DFT results

With r²SCAN+D3(BJ), we obtain for a neutral F vacancy (6-fold site) in LaF2I (R-3m) (32-atom cell, from the pure elements) an E_form of 6.38 eV.
Calculations on a neutral vacant In site (site 1 of 2) in scandium indium aluminum nitride (Sc3In2AlN6) (Pmm2) (48-atom simulation cell, with respect to the elemental phases) with SevenNet-l3i5 (machine-learned potential) yield an E_form of 2.14 eV.
With DFT-PBEsol, we obtain for a neutral Ir-on-Y antisite (next to 2 Fe, 10 Ga, 3 Ir and 2 Y) in Y2FeIrGa4 (Amm2) (32-atom cell, from the pure elements) (remark: not the ground state) an E_form of 2.57 eV.
With SevenNet-0 (machine-learned potential), we obtain for a neutral vacant Sb site in K2 Sb1 Sc1 Te4 (P2/m) (32-atom simulation cell, with respect to the elemental phases) an E_form of 1.17 eV.
Calculations on a neutral Si-on-Mg antisite in Mg6 O8 Si1 (Fm-3m) (60-atom simulation cell, with respect to the elemental phases) with SevenNet-l3i5 (machine-learned potential) (remark: doubtful) yield an E_form of 5.32 eV.
With r²SCAN-L, we obtain for a neutral vacant Ti site in Ti2NbSn intermetallic (Fm-3m) (32-atom simulation cell, with respect to the elemental phases) (remark: doubtful: it includes the strain energy of another functional's geometry) an E_form of 1.83 eV.
With hybrid DFT (HSE06), we obtain for a neutral vacant Y site in YRhPt2 intermetallic (P4/mmm) (32-atom simulation cell, with respect to the elemental phases) (remark: doubtful: it includes the strain energy of another functional's geometry) an E_form of 5.83 eV.
With DFT-PBEsol, we obtain for a neutral vacant B site (8-fold site) in scandium molybdenum boride (ScMoB2) (Amm2) (28-atom simulation cell, with respect to the elemental phases) an E_form of 2.72 eV.
Calculations on a neutral S-on-Se antisite (site 3 of 3) in HgZn5S3Se3 (Pm) (24-atom cell, from the pure elements) with DFT (LDA) (remark: doubtful: it includes the strain energy of another functional's geometry) yield an E_form of -0.32 eV.
With optPBE-vdW, we obtain for a neutral vacant O site (site 1 of 2) in magnesium nickel oxide (Mg5NiO6) (C2/m) (36-atom simulation cell, with respect to the elemental phases) an E_form of 6.18 eV.
With r²SCAN+D3(BJ)-ATM, we obtain for a neutral Zn-on-Sn antisite in CdSnZn2O4 (Pm) (32-atom cell, from the pure elements) (remark: doubtful: a label or description may not fit the structure that was computed) an E_form of 0.61 eV.
Calculations on a neutral vacant In site (site 1 of 2) in indium aluminum antimonide (InAl2Sb3) (Pm) (24-atom simulation cell, with respect to the elemental phases) with PET-OMat-S+D3(BJ) (machine-learned potential) yield an E_form of 2.22 eV.
Calculations on a neutral vacant P site in Ba2 Hg1 P1 Sb1 (P-1) (30-atom simulation cell, with respect to the elemental phases) with WC (remark: doubtful: it includes the strain energy of another functional's geometry) yield an E_form of 2.13 eV.
Calculations on a neutral Sc-on-Ag antisite in Mg2Sc2Au2AgZn (P-4m2) (32-atom cell, from the pure elements) with PET-MAD-S 1.6 (machine-learned potential) yield an E_form of 0.76 eV.
Calculations on a neutral C interstitial in Ti2WTa2C5 (R3m) (40-atom cell, from the pure elements) with DFT (r2SCAN) yield an E_form of 5.22 eV.
Calculations on a neutral Ga vacancy in CaNi2Ga2 (I4/mmm) (25-atom cell, from the pure elements) with DFT (r2SCAN) yield an E_form of 1.97 eV.
With hybrid DFT (HSE06), we obtain for a neutral vacant Mg site in Mg2La3In4 intermetallic (C2/m) (36-atom simulation cell, with respect to the elemental phases) (remark: doubtful: it includes the strain energy of another functional's geometry) an E_form of 1.29 eV.
Calculations on a neutral vacant La site in Cu2 La1 O2 Te2 Y1 (P4mm) (32-atom simulation cell, with respect to the elemental phases) with SCAN (remark: doubtful: it includes the strain energy of another functional's geometry) yield an E_form of 6.88 eV.
With r²SCAN+SOC, we obtain for a neutral Si self-interstitial in strontium calcium zinc silicide (SrCaZn2Si2) (P-3m1) (24-atom simulation cell, with respect to the elemental phases) an E_form of 2.32 eV.
Calculations on a neutral Zn-on-S antisite (site 1 of 3) in ordered ZnS0.5Se0.5 (Pmm2) (24-atom simulation cell, with respect to the elemental phases) with DFT-PBEsol (remark: doubtful) yield an E_form of 4.67 eV.
With DFT (r2SCAN), we obtain for a neutral S interstitial in HgZn5S6 (P3m1) (48-atom cell, from the pure elements) (remark: doubtful: it includes the strain energy of another functional's geometry) an E_form of 1.90 eV.
With DFT (r2SCAN), we obtain for a neutral vacant Te site (site 2 of 6) in Mg2 S1 Te6 Zn5 (R3m) (42-atom simulation cell, with respect to the elemental phases) an E_form of 3.00 eV.
With DFT (r2SCAN), we obtain for a neutral Ni-on-Hf antisite in HfRh4NiZn2 intermetallic (P4/mmm) (32-atom simulation cell, with respect to the elemental phases) an E_form of 3.11 eV.
Calculations on a neutral vacant Sb site (site 2 of 2) in ordered In0.75Ga0.25Sb (C2) (24-atom simulation cell, with respect to the elemental phases) with vdW-DF-C09 (remark: doubtful: it includes the strain energy of another functional's geometry) yield an E_form of 0.98 eV.